Computed values

The (100) surface of Cu$_3$Pt$_4$ [I4/mmm] (5.4 Å thin film) was studied in HSE06, where its computed energy gap equals 0.0 eV.